DFT results

Crystal  Symmetry  Theory  Result  experiment
iodine  P4_12_12, No. 92  DFT-PBE  density 4.07 g/cc; energy above the lowest-energy combination of other phases -11 meV/atom; cohesive energy 1.32 eV atom⁻¹  I (Cmce): cohesive energy 1.107 eV per atom (sublimation enthalpy at 298 K); I2 (Cmce): density 4.9 g/cm³ (293 K, from specific gravity)
LiPd5Be3Ga  P4/mmm, No. 123  DFT-r2SCAN  density 8.70 g/cc; energy above the lowest-energy combination of other phases 3 meV/atom; cohesive energy 4.25 eV atom⁻¹; density of states at the Fermi energy 0.24 per eV per atom  -
AgPd2F6  P4_2/mnm, No. 136  DFT-r2SCAN  density 5.65 g/cc; cohesive energy 3.20 eV atom⁻¹; density of states at the Fermi energy 0.216 per eV per atom  -
MnV2O4  I41/amd  DFT-r2SCAN  density 4.82 g/cc; energy above the lowest-energy combination of other phases -48 meV/atom; cohesive energy 5.90 eV atom⁻¹  MnV2O4 (cubic spinel, Fd-3m): density 4.76 g/cm³ (pycnometry)
CuAuIBr  Cmme, No. 67  r2SCAN+D3  density 7.27 g/cc; energy above the lowest-energy combination of other phases 62 meV/atom  -
LuBiO3  R3c, No. 161  DFT-r2SCAN  density 9.41 g/cc; cohesive energy 5.56 eV atom⁻¹  -
Sm2Mg11Zn3  P4/mmm, No. 123  DFT-r2SCAN  density 3.60 g/cc; energy above the lowest-energy combination of other phases 69 meV/atom; density of states at the Fermi energy 0.49 per eV per atom  -
AgV2S4  C2/m, No. 12  DFT-r2SCAN  density 4.40 g/cc; energy above the lowest-energy combination of other phases 9 meV/atom; cohesive energy 4.34 eV atom⁻¹; density of states at the Fermi energy 0.37 per eV per atom  -
TmRu3B2  P6/mmm, No. 191  DFT-r2SCAN  density 10.59 g/cc; energy above the lowest-energy combination of other phases 22 meV/atom; density of states at the Fermi energy 0.60 per eV per atom  -
Ca4TiN4  P-1  DFT-r2SCAN  density 3.11 g/cc; energy above the lowest-energy combination of other phases -51 meV/atom; cohesive energy 4.93 eV atom⁻¹  -
NbV2O6  P42/mnm  DFT-r2SCAN  density 5.10 g/cc; cohesive energy 6.40 eV atom⁻¹; density of states at the Fermi energy 0.30 per eV per atom  -
MnFeSn  P4/nmm, No. 129  DFT-r2SCAN  density 7.33 g/cc; cohesive energy 3.65 eV atom⁻¹; density of states at the Fermi energy 0.561 per eV per atom  -